Computed values

Compound; Space group; Case; Theory; Magnetic ions' share of the states at the poorer edge of the gap by DMFT, taken as 0 if there is no gap or a wide band sets it [%]
Li₃Mn₂CAs₂; C2/m, no. 12; double counting: following, kelvin: 600; PBEsol+DMFT at 600 K; 16